When Ba₃Sb in No. 11 is calculated with r²SCAN+rVV10, the heat of formation is -0.74 eV/atom.

When La₃O₆Y in No. 148 is calculated with r2SCAN, the heat of formation is -3.73 eV/atom.

We ran r²SCAN+rVV10 on AsSb₂Se in No. 8 and found that its heat of formation is -0.01 eV/atom.

When a random mixed crystal of Cd₀.₇₅Zn₀.₂₅SnAs₂ in No. 122 is calculated with r²SCAN+rVV10, the heat of formation is -0.19 eV/atom.

We ran r2SCAN on Ca3Sn2O7 in Cmc21 and found that its heat of formation is -2.61 eV/atom.

When AgNaO₈Re₂ in No. 12 is calculated with r²SCAN+rVV10, the heat of formation is -1.64 eV/atom.

We ran r²SCAN+rVV10 on BeHg₂Te₃ in No. 36 and found that its heat of formation is -0.25 eV/atom.

When copper germanium telluride in No. 44 is calculated with r²SCAN+rVV10, the heat of formation is -0.10 eV/atom. In experiments on Cu2GeTe3 (phase not stated), the formation enthalpy is -92 kJ/mol (298 K, EMF).